{"compound": "hexagonal Zn3Cu2Sc3", "space_group": "P-62m, hexagonal", "method": "DFT-PBEsol", "density of states within about 0.4 eV of the Fermi level [states/eV per atom]": 0.802}
{"compound": "rhombohedral CrMo3Hf2", "space_group": "R-3m, rhombohedral", "system": "Cu substitutional on Cr (Cu(Cr)), 1 in 4", "method": "vdW-DF2", "density of states within about 0.4 eV of the Fermi level [states/eV per atom]": 0.799}
{"compound": "hexagonal InAuTi4N2", "space_group": "P-6m2, hexagonal", "system": "Si substitutional on In (Si(In)), 1 in 4", "method": "SG4", "density of states within about 0.4 eV of the Fermi level [states/eV per atom]": 0.500}
{"compound": "hexagonal ordered Ta0.5Nb0.5Pd3", "space_group": "P-6m2, hexagonal", "method": "DFT-PBEsol", "density of states within about 0.4 eV of the Fermi level [states/eV per atom]": 0.510, "shear modulus (Hill average) [GPa]": 95.98, "Young's modulus (Hill average) [GPa]": 252.9, "highest zone-centre vibration of the computed cell [cm⁻¹]": 238.2, "energy of mixing from NbPd3 and TaPd3 in the P63/mmc structure [meV/atom]": -0.821, "Poisson's ratio (Hill average)": 0.318}